When HgNi3O6 in C2/m is calculated with r2SCAN (remark: the magnetic order is undecided), the net moment is 0.0 μB/atom.
We ran PBE on GeSiO4 in I-4 and found that its net moment is 0.0 μB/atom.
We ran r2SCAN on Ca2Rh3Si5 in Ibam and found that its net moment is 0.0 μB/atom.
When CsSnF3 in R3m is calculated with r2SCAN+rVV10, the net moment is 0.0 μB/atom.
We ran r2SCAN on InPaF6 in R-3 and found that its net moment is 0.0 μB/atom.
We ran r2SCAN on V4AlC3 MAX phase and found that its net moment is 0.0 μB/atom.
We ran r2SCAN on Ge5As4 in C2/m and found that its net moment is 0.0 μB/atom.
We ran r2SCAN on Sr3Mn4Rh2As6 in I4/mmm and found that its net moment is 0.0 μB/atom.
We ran r2SCAN on K3Mn2F7 in I4/mmm and found that its net moment is 0.0 μB/atom.
When MnRhSi in Pnma is calculated with PBE, the net moment is 1.2 μB/atom.
When CsKTl2S4 in I422 is calculated with r2SCAN, the net moment is 0.0 μB/atom.
We ran r2SCAN+U on Mn5O9 in C2/m (remark: the magnetic order is undecided) and found that its net moment is 0.8 μB/atom.